DFT results

r²SCAN+rVV10 shifted to the HSE06 gap predicts that monoclinic C5H8O7P2S2 in C2/c, monoclinic has an E_onset (direct absorption, α = 1/μm) of 4.27 eV, a theoretical absorption onset energy minus bandgap of 0.06 eV, an E_onset (direct absorption, α = 10/μm) of 4.30 eV, a 589 nm absorption coefficient due to k-conserving transitions of 0.00 per μm and an ideal solar conversion efficiency of a 0.5 micron thick PV cell without phonon-assisted absorption of 0.0 %. r²SCAN+U shifted to the HSE06 gap predicts that monoclinic CrS2IO8 in C2/m, monoclinic has an E_onset (direct absorption, α = 1/μm) of 3.20 eV, a theoretical absorption onset energy minus bandgap of 0.23 eV, an E_onset (direct absorption, α = 10/μm) of 5.08 eV, a 589 nm absorption coefficient due to k-conserving transitions of 0.00 per μm and an ideal solar conversion efficiency of a 0.5 micron thick PV cell without phonon-assisted absorption of 2.6 %. r²SCAN+rVV10 shifted to the HSE06 gap predicts that monoclinic LaNaCs2Cl6 in C2/m, monoclinic has an E_onset (direct absorption, α = 1/μm) of 6.63 eV, a theoretical absorption onset energy minus bandgap of 0.08 eV, an E_onset (direct absorption, α = 10/μm) of 6.73 eV, a 589 nm absorption coefficient due to k-conserving transitions of 0.00 per μm and an ideal solar conversion efficiency of a 0.5 micron thick PV cell without phonon-assisted absorption of 0.0 %. r²SCAN+rVV10 shifted to the HSE06 gap predicts that rhombohedral GdFrS2 in R-3m, rhombohedral has an E_onset (direct absorption, α = 1/μm) of 3.43 eV, a theoretical absorption onset energy minus bandgap of 0.40 eV, an E_onset (direct absorption, α = 10/μm) of 3.61 eV, a 589 nm absorption coefficient due to k-conserving transitions of 0.00 per μm and an ideal solar conversion efficiency of a 0.5 micron thick PV cell without phonon-assisted absorption of 1.8 %. r²SCAN+rVV10 shifted to the HSE06 gap predicts that monoclinic HgTlPF6 in Cm, monoclinic has an E_onset (direct absorption, α = 1/μm) of 3.95 eV, a theoretical absorption onset energy minus bandgap of 1.09 eV, an E_onset (direct absorption, α = 10/μm) of 4.01 eV, a 589 nm absorption coefficient due to k-conserving transitions of 0.00 per μm and an ideal solar conversion efficiency of a 0.5 micron thick PV cell without phonon-assisted absorption of 0.0 %. r²SCAN shifted to the HSE06 gap predicts that double perovskite BiLuSr2O6 has an E_onset (direct absorption, α = 1/μm) of 3.90 eV, a theoretical absorption onset energy minus bandgap of 0.31 eV, an E_onset (direct absorption, α = 10/μm) of 4.15 eV, a 589 nm absorption coefficient due to k-conserving transitions of 0.00 per μm and an ideal solar conversion efficiency of a 0.5 micron thick PV cell without phonon-assisted absorption of 0.1 %. r²SCAN+rVV10 shifted to the HSE06 gap predicts that triclinic C7H6ClFN2S in P-1, triclinic has an E_onset (direct absorption, α = 1/μm) of 4.36 eV, a theoretical absorption onset energy minus bandgap of 0.08 eV, an E_onset (direct absorption, α = 10/μm) of 4.46 eV, a 589 nm absorption coefficient due to k-conserving transitions of 0.00 per μm and an ideal solar conversion efficiency of a 0.5 micron thick PV cell without phonon-assisted absorption of 0.0 %. r²SCAN+U+rVV10 shifted to the HSE06 gap gives orthorhombic MoMnTeO6 in P2_12_12, orthorhombic an E_onset (direct absorption, α = 1/μm) of 3.36 eV, a theoretical absorption onset energy minus bandgap of 0.11 eV, an E_onset (direct absorption, α = 10/μm) of 4.38 eV, a 589 nm absorption coefficient due to k-conserving transitions of 0.00 per μm and an ideal solar conversion efficiency of a 0.5 micron thick PV cell without phonon-assisted absorption of 1.9 %.